Calculated properties

Formula, Space group, System, Functional, Remark, Result
monoclinic hafnium(IV) oxide, -, "Sn–C complex (SnHf–CO), charge-state-specific ground-state geometry", DFT (r2SCAN), not checked against measurements, "(2+/4+) transition level above the valence band 1.73 eV; pressure coefficient of ε(+4/+2) − E_V -18 meV/GPa; pressure dependence of the (+4/+2) level depth below E_C, d(E_C − E_T)/dP 23 meV/GPa"
wurtzite InN, P63mc, Br on N's site, r2SCAN with HSE06 band edges + a hydrogenic model with r2SCAN's band mass, an unsure finite-size correction; this method missed its lab check, (1+/2+) double donor level above the valence band 0.66 eV; (1+/2+) double donor level below the conduction band 0.02 eV; (0/1+) donor level above the valence band 0.67 eV; (0/1+) donor level below the conduction band 0.01 eV
Mg1 Se2 Zn1, P-4m2, "Cr incorporated on the Zn sublattice (CrZn), alloy with an ordered atomic arrangement", r2SCAN+rVV10 with HSE06 band edges, less sure for a partly filled d or f shell; a charge may not be stable; the host's gap may be too narrow; this method missed its lab check, (1+/2+) double donor level above the valence band 0.12 eV; (1+/2+) double donor level below the conduction band 2.82 eV
diamond cubic Si, Fd-3m, "Zn on Si's site next to interstitial C, net spin 0 μB at charge 0 and 1 μB at charge -1, in a metastable form at charge 0", hybrid DFT (HSE06), the same atoms are lower as another defect, (1-/0) acceptor level above the valence band 0.56 eV; (1-/0) acceptor level below the conduction band 0.58 eV
Mg1 O2 Zn1, Pmc21, "Cl interstitial (Cl_i), alloy with an ordered atomic arrangement", hybrid DFT (HSE06), a lower state may be missing; the host's gap may be too narrow; the guest may have taken a host atom's site; this method missed its lab check, (1-/1+) transition level above the valence band 2.47 eV; (1-/1+) transition level below the conduction band 1.39 eV
4H-carborundum, -, "H–Cl complex (H_i–Cl_C), C_k site, net magnetic moment 0 μB when the charge is +2 and 1 μB when it is +1", hybrid DFT (HSE06), -, (1+/2+) double donor level above the valence band 2.27 eV; (1+/2+) double donor level below the conduction band 0.87 eV
Si2CN4 (silicon carbodiimide nitride), Aea2, "Br incorporated on the N sublattice (BrN), lattice site of multiplicity 8 and Wyckoff letter b, bonded to 1 C, bond lengths averaging 1.21 Å", hybrid DFT (HSE06), the host's gap may be too narrow, (0/2+) transition level above the valence band 0.58 eV; (0/2+) transition level below the conduction band 5.20 eV
interstitial Pt in amorphous Al2O3, -, "ensemble mean over amorphous models, lowest-energy site in each", DD-PBE0 on r2SCAN geometries, not checked against measurements; a learned potential made the glass; charge or spin leaves the guest in some cells; an electronic state is unsure, (3+/4+) transition level above the valence band 1.03 eV
cubic diamond (carbon), -, "C–Mg complex (C_i–Mg_C), charge-state-specific ground-state geometry", DD-r2SCAN, -, "(2-/1-) double acceptor level above the valence band 4.68 eV; pressure coefficient of ε(-1/-2) − E_V 2 meV/GPa; pressure dependence of the (-1/-2) level depth below E_C, d(E_C − E_T)/dP 3 meV/GPa"
interstitial Mg in amorphous CaMgSi2O6, -, "ensemble mean over amorphous models, lowest-energy site in each", r2SCAN+rVV10 on r2SCAN geometries, not checked against measurements; a learned potential made the glass, (0/2+) transition level above the valence band 3.50 eV
rhombohedral diantimony tritelluride, -, K interstitial (K_i), r2SCAN+rVV10 with HSE06 band edges + a hydrogenic model with r2SCAN's band mass, "an unsure finite-size correction; a lower state may be missing; spin-orbit coupling matters here, and is left out; this method missed its lab check", (0/1+) donor level above the valence band 0.43 eV; (0/1+) donor level below the conduction band 0.00 eV
interstitial Ni solute atom in hydrogenated amorphous silicon carbonitride SiCN:H (21% H), -, "ensemble mean over amorphous models, lowest-energy site in each", DD-PBE0 on r2SCAN geometries, not checked against measurements; the glass is a bond-switching model; the guest binds to a flaw of the glass in some cells; charge or spin leaves the guest in some cells, (2+/3+) triple donor level above the valence band 0.52 eV
"ordinary-density a-SiO2 from a bond-switching model, with one extra Ir atom", -, "ensemble mean over amorphous models, lowest-energy site in each", PBEsol on r2SCAN geometries, not checked against measurements; the glass is a bond-switching model; inside a band, (2+/3+) triple donor level above the valence band -1.06 eV
P on Se's site in free-standing monolayer WSe2 (2H) under 2% biaxial tension, -, -, hybrid DFT (HSE06), such values missed their lab check, (1-/0) acceptor level above the valence band 0.68 eV; (1-/0) acceptor level below the conduction band 1.11 eV; defect level ε(0/-1) with respect to the vacuum level -4.88 eV
monoclinic zirconium(IV) oxide, -, "Fe incorporated on the Zr sublattice (FeZr), total spin moment of 4 μB in the 0 charge state and 5 μB in the -1 charge state", hybrid DFT (HSE06), the spin is unsure, (1-/0) acceptor level above the valence band 0.79 eV; (1-/0) acceptor level below the conduction band 4.50 eV
zircon (ZrSiO4), -, Li incorporated on the Zr sublattice (LiZr), r2SCAN with HSE06 band edges + a polaron self-interaction correction, an unsure finite-size correction; a charge may not be stable; the host's gap may be too narrow; the carriers probably lie mostly on the host's atoms, (3-/2-) triple acceptor level above the valence band 1.99 eV; (3-/2-) triple acceptor level below the conduction band 4.46 eV
zinc-blende boron monophosphide, -, Pd interstitial (Pd_i), hybrid DFT (HSE06), a lower state may be missing; less sure for a partly filled d or f shell; this method missed its lab check, (0/1+) donor level above the valence band 0.17 eV; (0/1+) donor level below the conduction band 1.79 eV
c-boron nitride, -, "vacancy–Mg complex (VN–MgB), charge-state-specific ground-state geometry", DFT (r2SCAN), not checked against measurements, "(0/1+) donor level above the valence band 0.52 eV; pressure coefficient of ε(+1/0) − E_V -11 meV/GPa; pressure dependence of the (+1/0) level depth below E_C, d(E_C − E_T)/dP 15 meV/GPa"
Al1 As8 Ga7, F-43m, "Rh incorporated on the Ga sublattice (RhGa), chemically ordered alloy, 4a site, 4 As neighbors, mean bond length 2.46 Å", G0W0@r2SCAN + r2SCAN relaxation energies, "spin-orbit coupling matters here, and is left out; less sure for a partly filled d or f shell; not converged with the cell's size; not checked against measurements", (0/1+) donor level above the valence band 0.65 eV; (1-/0) acceptor level above the valence band 1.01 eV
extra Ti atom in porous OSG (SiCOH) with CH3:Si = 2:3, -, "ensemble mean over amorphous models, lowest-energy site in each", DD-PBE0 on r2SCAN geometries, not checked against measurements; the glass is a bond-switching model, (1+/2+) double donor level above the valence band 5.94 eV
S3 Se1 Zn4, P-43m, "Al interstitial (Al_i), alloy with an ordered atomic arrangement", r2SCAN with HSE06 band edges, a lower state may be missing; an unsure finite-size correction; the host's gap may be too narrow; the guest may have taken a host atom's site, (1+/3+) transition level above the valence band 1.67 eV; (1+/3+) transition level below the conduction band 1.36 eV
luzonite Ga3AlAs4, P-43m, "Mo incorporated on the Al sublattice (MoAl), alloy with an ordered atomic arrangement", r2SCAN with HSE06 band edges, less sure for a partly filled d or f shell, (0/1+) donor level above the valence band 0.95 eV; (0/1+) donor level below the conduction band 0.72 eV; (1-/0) acceptor level above the valence band 1.31 eV; (1-/0) acceptor level below the conduction band 0.36 eV
Bi3 Sb1 Te6, R-3m, "F incorporated on the Te sublattice (FTe), chemically ordered alloy, 3a site, 6 Bi neighbors, mean bond length 3.26 Å", hybrid DFT (HSE06), "spin-orbit coupling matters here, and is left out; a charge may not be stable; this method missed its lab check", (1-/1+) transition level above the valence band 0.62 eV; (1-/1+) transition level below the conduction band 0.10 eV
Ge4 S3 Se1, P-1, "Sb incorporated on the S sublattice (SbS), ordered-alloy cell, site 2i, Ge coordination number 3, mean interatomic distance to these Ge atoms 2.44 Å", DD-RSH-CAM, may be too deep; a charge may not be stable; this method missed its lab check, (0/1+) donor level above the valence band 0.24 eV; (0/1+) donor level below the conduction band 1.33 eV; (1-/0) acceptor level above the valence band 0.45 eV; (1-/0) acceptor level below the conduction band 1.12 eV
alpha-aluminum(III) oxide, R-3c, "Hf–Ca complex (HfAl–CaAl), charge-state-specific ground-state geometry", DD-r2SCAN, not checked against measurements, "(1-/0) acceptor level above the valence band 8.25 eV; pressure coefficient of ε(0/-1) − E_V 14 meV/GPa; pressure dependence of the (0/-1) level depth below E_C, d(E_C − E_T)/dP 36 meV/GPa"
Al7 B1 N8, Cm, "K incorporated on the B sublattice (KB), alloy with an ordered atomic arrangement", DD-RSH-CAM, not converged with the cell's size, (2-/1-) double acceptor level above the valence band 2.06 eV; (2-/1-) double acceptor level below the conduction band 3.83 eV
Al3 In1 P4, P-43m, "Ta interstitial (Ta_i), alloy with an ordered atomic arrangement", DD-RSH-CAM, "a lower state may be missing; spin-orbit coupling matters here, and is left out; less sure for a partly filled d or f shell; a charge may not be stable; this method missed its lab check", (2+/4+) transition level above the valence band 0.21 eV; (2+/4+) transition level below the conduction band 2.33 eV
cubic yttrium sesquioxide, -, "Si incorporated on the Y sublattice (SiY), 6-fold O-coordinated Y site, mean distance 2.28 Å, total magnetic moment 0 μB for q = -1 and 1 μB for q = -2, metastable configuration for q = -1", DFT (r2SCAN), it has rearranged away from the named sites; this method missed its lab check, (2-/1-) double acceptor level above the valence band 4.01 eV; (2-/1-) double acceptor level below the conduction band 0.66 eV
diamond-cubic Ge, Fd-3m, "vacancy of Ge next to interstitial F, in its lowest form at each charge", DD-r2SCAN, -, "(0/1+) donor level above the valence band 0.04 eV; pressure coefficient of ε(+1/0) − E_V -10 meV/GPa; pressure dependence of the (+1/0) level depth below E_C, d(E_C − E_T)/dP 59 meV/GPa"
wurtzite aluminium nitride, -, "vacancy–S complex (VN–SN), charge-state-specific ground-state geometry", DFT (r2SCAN), not checked against measurements, "(1-/0) acceptor level above the valence band 4.27 eV; pressure coefficient of ε(0/-1) − E_V 7 meV/GPa; pressure dependence of the (0/-1) level depth below E_C, d(E_C − E_T)/dP 35 meV/GPa"
MgO (magnesium monoxide), Fm-3m, "Mg vacancy defect (VMg), total spin moment of 3 μB in the +1 charge state and 2 μB in the 0 charge state", DFT (r2SCAN), one charge would lose its carrier to a band; depends on the cell's size; this method missed its lab check, (0/1+) donor level above the valence band -0.08 eV; (0/1+) donor level below the conduction band 5.78 eV
tetragonal lead(II) titanate, -, "P incorporated on the O sublattice (PO), 2c site, 2-fold coordinated by titanium, average site–Ti distance 1.97 Å", hybrid DFT (HSE06), the host's gap is unsure; not checked against measurements, (1-/5+) transition level above the valence band 1.81 eV; (1-/5+) transition level below the conduction band 1.30 eV